Calculated properties

| Compound | Case | Functional | Remark | Result |
|---|---|---|---|---|
| amorphous SiO2 (4.1 OH/nm²) | etch step (*O)2Si(OH)2 + HCl(g) → (*O)2SiCl(OH) + H2O(g) (HCl replacing OH), site with one Si atom initially bonded to four O atoms (1.60, 1.63, 1.64, 1.64 Å), 1.45 nm² surface cell | RPBE//r2SCAN+rVV10 | r2SCAN+rVV10 missed its lab check on barriers; one patch of a glass that a learned potential made; one site of one small amorphous model; the surface is metastable, as it has a lower form | activation barrier relative to the adsorbed state 1.11 eV; ETS − E_separated reactants 1.14 eV; barrier for the reverse step, starting from the adsorbed products 0.17 eV |
| Si(001)-(2×1):H surface, apart from the reacting sites | reaction SiHCl* → Si* + HCl(g) (elimination from an adsorbed fragment; the group's Cl leaves with one of its own H atoms) bridging the two atoms of one dimer (Si and Si), 2.36 nm² slab cell | HSE06-D3(BJ)//r2SCAN+rVV10 with a ωB97M-V cluster correction | not checked against measurements | forward reaction barrier, Ea,fwd 2.76 eV; ΔE‡_rev (adsorbed products) 0.48 eV |